Calculated properties

Formula; Space group; System; Functional; Remark; net magnetization [μ_B/atom]
TaNb2WCo8; R3m, #160; spins ferromagnetic; PBE; -; 0.21
CdCo3O4; Pm, #6; -; PBEsol; not the ground state; 1.10
IrCoAl2; P4/mmm, #123; +3.6% uniaxial strain along [001]; PBEsol; -; 0.07
FePt2Pd; Pmmm, #47; on the lattice of FePt2Ni; PBE; -; 0.90
CrFeAl2Ge2; P-4m2, #115; -; PBEsol; -; 0.47
EuPbSeTe; R3m, #160; -0.75% biaxial strain in the (0001) plane; PBEsol; -; 1.75
Cr2Al4O9; Pbam; -; r2SCAN; -; 0.40
Rb4MnBi2; C2221, #20; -; PBE; -; 0.00